Simulation summary

At the QSGW with the vertex level, LiSiB (space group F-43m) shows a QP energy gap at the vertex-corrected QSGW level of 0.87 eV and a minimum direct band gap from QSGW with vertex corrections of 3.27 eV.
At the r2SCAN level, the TiCuAl(120) surface (space group Amm2) shows a γ$_{surf}$ of 1.98 J m⁻².
According to the study of doping limits (r2SCAN, against HSE06's band edges), Ba3Zr2O7 (space group I4/mmm) has an n-type dopability limit below the conduction-band minimum (CBM) of -0.41 eV and a p-type doping limit relative to the valence band maximum of 1.01 eV.
At the HSE06 level, sulvanite Cu$_{3}$NbTe$_{4}$ (space group P-43m) shows a theoretical minimum direct band gap of 2.03 eV and a theoretical energy gap including spin-orbit interaction of 1.46 eV.